## 4H-SiC (#186), N substituting for C paired with a C-on-Si antisite, 4H polytype, charge 0, spin 1/2, on the hexagonal site of C and the quasi-cubic site of Si, about Cs symmetry, nucleus: C with 3 C at 1.57 Å, part of the defect and with the most spin
DD-PBE0 on HSE06 geometries results
isotropic ¹³C hyperfine coupling constant: 94.1 MHz
¹³C anisotropic hyperfine parameter b (A∥ = a + 2b): 59.7 MHz
atomic spin population (Voronoi partitioning): 0.556 electrons